rhombohedral Al2CTe (R3m), (11-20) face, 7.2 Å slab by LDA → computed E_gap 0.76 eV
monoclinic YScTa2O8 (P2) by LDA → computed E_gap 3.82 eV